crystal; symmetry; method; remark; enthalpy of formation [eV atom⁻¹]
MoFeSr3O7; I4mm; PBE; doubtful; -2.4
Cd2SeSO8; Pm; SevenNet-0 (machine-learned potential); -; -1.1
AlHf6BSb; P-6; PET-OMat-S (machine-learned potential); -; -0.4
CoGe2TeO6; Fm-3m; PBE; doubtful; -0.5